Computed values

Formula; System; Method; Remark; Hf-177 isotropic HFCC [MHz]; ¹⁷⁷Hf dipolar HFC A_dip (A∥ = A_iso + 2A_dip) [MHz]
m-HfO₂; complex of Si substituting for Hf and Ta substituting for Hf, charge 0, spin 1/2, about C1 symmetry, nucleus: Hf with 7 O at 2.04 to 2.24 Å, 3.46 Å from the atom with the most spin; DD-PBE0 on HSE06 geometries; "hardly checked against measurements for such a metal; the isotropic part lacks core polarization"; 14.7; 1.03